{"formula": "ordered Sb2S2.5Se0.5", "sg": "Cm, monoclinic", "case": "sheet, thickness 1 layer", "xc": "HSE06@PBE", "remark": "doubtful", "ionization energy [eV]": 5.81}